We ran r2SCAN on an O atom (bonded to 1 Ga and 3 Zn; to 1 Ga and 2 Zn without the defect; 3.57 Å from the defect) at an O vacancy with one H 4.1 Å away (charge +1; as H on metal; the missing O was bonded to 2 Ga and 1 Zn; the metals nearest to the vacant site are Zn at 2.0 Å, Ga at 2.5 Å, Ga at 3.3 Å, In at 3.6 Å and In at 3.7 Å) in low-density a-InGaZnO4 model with ρ = 4.75 g·cm⁻³ (remark: not checked against measurements; a learned potential made the glass; includes a lasting rearrangement of the glass; without the cell's charged background, about 0.2 eV higher per unit of positive charge; with the core hole its sign may differ) and found that its initial-state O 1s core-level shift (CLS) from the mean O binding energy in the defect-free film is -0.49 eV and its initial-state ΔBE(O 1s) vs. the same atom without the defect is -0.17 eV.
We ran r²SCAN with HSE06 band edges on a gold atom occupying an indium lattice site in ordered In0.125Al0.875N [Cm, no. 8] (ordered alloy, chemical potentials referenced to the elemental phases) (remark: not checked against measurements) and found that its defect formation energy at mid-gap is 4.89 eV and its equilibrium charge state for a mid-gap Fermi level is -1 e.
We ran RPBE at r²SCAN's lattice on a zirconium atom occupying a lanthanum lattice site complexed with hydrogen at an interstitial site in hexagonal lanthana [P-3m1, no. 164] (defect charge +2, C1 point symmetry) (remark: the structure may be metastable in r2SCAN; further local modes may be missing) and found that its H–O bond length at the defect is 0.996 Å and its H...O separation between the hydrogen of the defect and the closest acceptor it points towards is 1.681 Å.
We ran RPBE ΔSCF on r²SCAN+rVV10 geometries on a C atom (in C5H5Mg; bonded to H, 2 C and Mg; one of 5 alike) of reacted MgCp2 (split into C5H5Mg (on Cu) and C5H5 (on Cu)) on bare (100)-oriented copper surface (0.99 nm⁻² coverage) (remark: not checked against measurements; other products may be lower; a charge-transfer final state, so the main line may lie higher) and found that its core-level C 1s binding-energy shift (relative to C bonded to H, 2 C and Mg in gaseous MgCp2, after adding the adsorbate-free surface's work function) is -1.05 eV.
When the nearest metal to an H on metal at an O vacancy holding two H (charge 0) in amorphous In-Ga-Zn-O (In:Ga:Zn = 2:3:1) is calculated with LAK on r²SCAN geometries (remark: such values missed their lab check; a learned potential made the glass; some sites include a lasting rearrangement of the glass), the mean abs(C_Q) of ⁷¹Ga for 9 sites with Ga as that atom is 18.7 MHz, the ⁷¹Ga QCC magnitude (C_Q), min. of 9 sites where the metal is Ga is 7.0 MHz, the magnitude of the strongest ⁷¹Ga NMR quadrupolar coupling C_Q among 9 such Ga sites is 29.2 MHz and the 1σ scatter in the magnitude of C_Q(⁷¹Ga) over 9 sites occupied by Ga is 6.8 MHz.
We ran B2GP-PLYP-D3(BJ)//ωB97X-D3(BJ) on the gas-phase dissociative ionization e⁻ + Zr(vinyl)(NMe2)3 → Zr(vinyl)(NMe2)2⁺ + NMe2 + 2 e⁻ (remark: not checked against measurements) and found that its thermodynamic threshold (T = 0 K) is 9.17 eV.
When AlN in the flat-layer P6_3/mmc-type hexagonal structure (planarity imposed), with Ga on 16.7% and Lu on 16.7% of cation sites (stress-free, Al32Ga8Lu8N48 SQS supercell, one configuration) is calculated with HSE06 on r²SCAN+rVV10 geometries (remark: not checked against measurements), the ΔE_v relative to wurtzite (anion alignment) is 1.09 eV and the conduction band minimum relative to that of the wurtzite phase, anion-aligned is 0.09 eV.
When an ordered monolayer of the amine C12H27N (R-NH2 → RNH2*, R = dodecyl) on unfunctionalized GaN(10-10) (surface density 3.04 molecules per nm², 1 in each cell) is calculated with rev-vdW-DF2 (remark: protons moved, so the layer isn't quite the equation's product), the number of tail bonds in the gauche conformation is 0 per cell, the average number of bonds between adsorbate and surface, N_b is 1 per molecule and the molecule–substrate bond length d(N–Ga) is 1.90 Å.
When Si(NH2)F2-N(SiH3)2 + HO2⁻ (O-O intact) in aqueous solution, Si-N bond cleavage (silicon nitride cluster model) (with 3 extra explicit water molecules and 1 M etchant, via an associative route) is calculated with ωB97M-V/C-PCM//B3LYP-D4 (remark: this method missed its lab check), the free energy of the pre-reaction complex with respect to the isolated reactants at 25 °C is 27.7 kJ/mol, the relative free energy ΔG of the adduct IM1 at 25 °C (separated reactants taken as zero) is -39.4 kJ/mol, the ΔG(separated reactants → TS2) at 25 °C with 2 H transfers in TS2 is -2.7 kJ/mol, the Gibbs free energy change from the separated reactants to the second intermediate, an adduct, at 25 °C is -9.3 kJ/mol, the Gibbs energy ΔG at 25 °C of the third intermediate (an adduct) referenced to infinitely separated reactants is -4.0 kJ/mol and the Gibbs free energy of the fourth intermediate (adduct) relative to the separated reactants at 25 °C is -61.1 kJ/mol.
We ran optB88-vdW//rev-vdW-DF2 on the reaction Ru(cyclo[C(CHCH3)CHCHCHCH])* → Ru* + cyclo[C(CHCH3)CHCHCHCH]* on Ru/Si-terminated CsCl-type RuSi(110) precovered with 12.3 Si per nm² (0.97 nm² of surface per periodic cell) (remark: the same calculation in rev-vdW-DF2 missed its lab check on clean surfaces' barriers; the surface itself rearranges) and found that its forward activation barrier from the adsorbed reactant is 1.50 eV, its reverse activation energy relative to the separately adsorbed products is 1.48 eV and its difference in gas-referenced transition-state energy between the covered and clean surfaces (covered − clean) is -1.20 eV.
We ran DD-PBE0 on HSE06 geometries on As on Ga's site next to a vacancy of Ga in zinc-blende GaAs [F-43m] (charge -2, spin 1/2, about Cs symmetry, nucleus: Ga with 4 As at 2.45 to 2.46 Å, 10.23 Å from the atom with the most spin, mean of 2 alike) (remark: the isotropic part lacks core polarization) and found that its isotropic hf interaction constant a of ⁶⁹Ga is 56.2 MHz and its b(⁶⁹Ga) (axial hf term, A∥ = a + 2b) is 1.33 MHz.
We ran HSE06 ΔSCF on r²SCAN+rVV10 geometries on an S atom (bonded to H and C, and to Hf of the surface) of intact adsorbed BuSH on fluorinated m-HfO2(-111) at a coverage of 18.3 F atoms nm⁻² (0.76 nm⁻² coverage) (remark: not checked against measurements; the surface is metastable, as it has a lower form; a bond of the surface opens) and found that its core-level S 2p3/2 binding-energy shift (relative to S bonded to H and C in gaseous BuSH) is 0.73 eV.
When the reaction Si2H6* → 2 SiH3* on Si-terminated CoSi2(111) precovered with 2.7 (Cp) per nm² (1.49 nm² of surface per periodic cell) is calculated with RPBE//rev-vdW-DF2 (remark: the barrier may be far too high, as the path may not begin at the reactant's lowest pose; the layer rearranges into a higher form than its reference, and a lower one may exist; the search may have missed a lower arrangement of the layer; the clean surface's cell may differ in width), the difference in gas-referenced transition-state energy between the covered and clean surfaces (covered − clean) is 0.80 eV.
When a selenium atom occupying a nitrogen lattice site in wurtzite aluminum nitride [P63mc, no. 186] (Q = 0, S = 1/2, point group ~Cs) is calculated with HSE06, the net unpaired spin on all aluminum atoms combined is 0.64 electrons, the net unpaired spin on all nitrogen atoms combined is 0.36 electrons and the net unpaired spin on all selenium atoms combined is 0.00 electrons.
When the gas-phase protolysis WHCp2Cl + HCl → WCp2Cl2 + H2 is calculated with ωB97X-D3(BJ), the internuclear separation of the reacting W–H bond in the first reactant is 1.69 Å, the Mayer bond order (MBO) of the reactive W–H bond in the first reactant is 0.88, the Hirshfeld partial charge on the W atom of the first reactant is 0.27 e, the bond distance d(H–Cl) (reactant 2, reacting bond) is 1.28 Å and the H–Cl Mayer bond order in the second reactant (reacting bond) is 0.99.
We ran r2SCAN on the oxygen vacancy complexed with the oxygen vacancy in alpha-quartz silicon dioxide (M_tot = 1 μ_B at q = +1, M_tot = 0 μ_B at q = 0, metastable state at q = 0) (remark: one charge is never the lowest (negative U)) and found that its mass-weighted lattice relaxation ΔQ between the +1 and 0 charge states is 2.33 amu^½ Å and its maximum ionic displacement between the +1 and 0 charge states is 0.36 Å.
When a lanthanum atom occupying a calcium lattice site complexed with the fluorine vacancy in cubic calcium fluoride (global-minimum configuration found for each charge state) is calculated with HSE06 (remark: not checked against measurements), the relaxation volume of the defect with charge 0 is 13.4 Å³, the biaxial strain coefficient of the formation energy, (001) plane, tensile strain positive, charge state q = 0 is -103 meV/%, the dE_f/dε for uniaxial stress ∥ [110] (ε > 0 in tension, q = 0, min. over orientations) is -31 meV/% and the dE_f/dε for uniaxial stress ∥ [110] (ε > 0 in tension, q = 0, max. over orientations) is -23 meV/%.
We ran HSE06 ΔSCF on r²SCAN geometries on an In atom (with a share of the trapped electrons; neighbours O at 2.12, 2.23, 2.36 and 2.39 Å; nearest metal Zn at 2.63 Å; 1.79 Å from the defect) at an O vacancy with one H 4.1 Å away (charge -1; as H on metal; the missing O was bonded to 2 In and 2 Zn; the metals nearest to the vacant site are Zn at 1.6 Å, In at 1.8 Å, In at 2.5 Å, In at 3.1 Å and Zn at 3.3 Å) in a-InZnO (In:Zn = 1:1) (remark: not checked against measurements; a learned potential made the glass; metals trap two of the electrons, and in HSE06 such forms are almost never as stable as charge +1; without the cell's charged background, about 0.2 eV higher per unit of positive charge) and found that its E_B(In 3d) − ⟨E_B(In 3d, defect-free film)⟩ is -0.11 eV.
When an iron atom occupying an indium lattice site in zinc-blende indium(III) phosphide [F-43m, no. 216] (charge -1, spin 2, about D2d symmetry, nucleus: In with 4 P at 2.56 Å, 8.34 Å from the atom with the most spin, mean of 4 alike) is calculated with PBEsol on HSE06 geometries (remark: a mean over unlike nuclei or directions; another electronic state than HSE06's; the isotropic part lacks core polarization), the ¹¹⁵In isotropic hyperfine constant is 3.23 MHz and the ¹¹⁵In anisotropic HF coupling A_aniso (A∥ = A_iso + 2A_aniso) is 0.18 MHz.
We ran vdW-DF2 on adsorbed WF6 on clean TiC(100) (0.82 intact molecules per nm²) (remark: the same calculation in r2SCAN+rVV10 missed its lab check; at best metastable, as a reacted form is lower in r2SCAN+rVV10) and found that its E_ads (negative for stable adsorption) is -1.81 eV.
When Ru migration by the vacancy mechanism in Mo3Si [Pm-3n] (on Mo's site, paired with a vacancy of Mo) is calculated with PBEsol on r²SCAN geometries (remark: not checked against measurements), the E_b(solute–vacancy), with E_b > 0 for attraction is 0.44 eV.
We ran r²SCAN ΔSCF on a Ta atom (bonded to 5 O at 1.88 to 2.19 Å; 3.4 Å into the amorphous Ta2O5 from the electrode's outer plane) in a stack of a-Ta2O5 between two TiN(001) contacts (remark: atoms' shifts narrowly missed their lab check; one small model of the interface; a final state screened by an electron from the metal, up to 1 eV under the poorly screened one; the oxide's binding energies are probably too high) and found that its Ta 4f core-level shift relative to the free TaF5 molecule (solid BE from E_F, molecular BE from E_vac) is -10.10 eV.
When an ordered monolayer of the thiol C6HF5S (R-SH → RS* + ½ H2, R = pentafluorophenyl) on bare (111)-oriented silver surface (surface density 3.47 molecules per nm², 2 in each cell) is calculated with BEEF-vdW on rev-vdW-DF2 geometries (remark: not checked against measurements; without the metal adatoms that real thiolates bind), the energy of reaction per attached molecule starting from the unfunctionalised substrate and the gas (negative if downhill) is -0.69 eV.
We ran all-electron r²SCAN ΔSCF on r²SCAN+rVV10 geometries on a C atom (bonded to 3 H and Si; one of 2 alike) of gaseous dichlorodimethylsilane (SiMe2Cl2) (gas phase, single molecule) and found that its C 1s binding energy shift relative to C bonded to 4 H in gas-phase CH4 is -0.31 eV.
When an S atom (bonded to 3 Mo at 2.35 to 2.36 Å; 3.1 Å from the defect's centre; 1.6 Å into the monolayer MoS2 from the other interface) at an S vacancy (charge +1; spin moment 1 μB; 1.5 Å into the monolayer MoS2 from the interface) in a stack of amorphous HfO2 on monolayer MoS2 is calculated with HSE06 ΔSCF on HSE06+D3(BJ) geometries (remark: atoms' shifts narrowly missed their lab check; one small model of the interface; the mean of any spin-split line; includes a move of the unpaired electrons, which photoemission may not show), the defect-induced shift in the S 2p binding energy of the same atom is 0.24 eV.
When the second intermediate in the aqueous cleavage of the Si-O bond of Si(CH3)F2-OSiH3 (a cluster model of a low-k organosilicate) by acid hydrolysis with H3O⁺ (3 further explicit waters, etchant at 1 mol/L, associative path; at this point: adduct) is calculated with B3LYP-D4/C-PCM, the Si–O(leaving group) distance is 1.991 Å.
When an extra Ag atom in ordinary-density amorphous SiO2 built by bond switching (Fermi level in the centre of the gap) is calculated with PBEsol on r²SCAN geometries (remark: not checked against measurements; the glass is a bond-switching model), the minimum-energy charge state q is 1 e.
We ran finite-field PBEsol on those unreacted O-H bonds that were held in place (9 per cell) around the step O-H* + SiMe3(NMe2) → O-SiMe3* + HNMe2 on (0001) face of 4H-SiC with each surface silicon capped by a single OH group (cell covering 1.0 square nanometres) (remark: not checked against measurements; an idealized termination; the product may have lower forms; each bond is taken as a local mode) and found that its post-reaction IR intensity summed over their stretching modes, with the field perpendicular to the surface is 39 km/mol.
We ran DD-r²SCAN on Au on Ti's site in rutile TiO2 [P42/mnm] (net spin 1 μB at charge 0 and 0 μB at charge -1, in a metastable form at charge 0 and -1) (remark: one charge is never the lowest (negative U); depends on the cell's size; the host also self-traps holes; a lower state was found; such values missed their lab check) and found that its E_em for hole capture at q = -1 (vertical, if radiative) is 0.90 eV and its Franck-Condon photoionization energy for hole release from charge 0 is 2.56 eV.
We ran HSE06 on interstitial H near the interface of SiO2 on Si(111) (9.0 Å into the Si from interface 2, bonded to 2 Si at charge +1, bonded to 1 Si at charge -1) (remark: one site in one model; a metastable level; this method missed its lab check; includes rebonding) and found that its E − E_v of Si for the vertical -1 → 0 transition is 0.33 eV, its reorganization energy in the final charge state, q = -1 → 0 is 0.36 eV and its 1D configuration coordinate offset ΔQ, charge states 0/-1 is 5.4 amu^½ Å.
We ran r²SCAN+rVV10 on HfO2 in the orthorhombic Pbcn structure with 3.12% Mg and 3.12% Mo substitution on the cation sublattice (stress-free, Hf30MgMoO64 SQS supercell, one configuration) and found that its average effective coordination number of O is 2.9 and its mean bond distance of O to its bonded neighbours is 2.068 Å.
We ran r2SCAN on Si on Y's site next to Si on Y's site in cubic Y2O3 [Ia-3] (charge +2, C1 symmetry, local vibrational mode: the 5th highest of 8) and found that its kinetic energy distribution (KED) fraction for one of the two Si atoms in the defect is 0.33, its KE(O)/KE(mode) for O at 1.69 Å from defect Si (maximum over 4 such atoms) is 0.31, its mode kinetic energy fraction on O at 1.69 Å from the defect Si atom (2nd highest value among 4 such neighbors) is 0.09, its fraction of the mode's kinetic energy on the other of the two defect Si atoms is 0.06, its fractional contribution to the kinetic energy of the mode from one oxygen atom located 1.68 Å from the defect silicon is 0.04 and its mode kinetic energy fraction on O at 1.69 Å from the defect Si atom (3rd highest value among 4 such neighbors) is 0.04.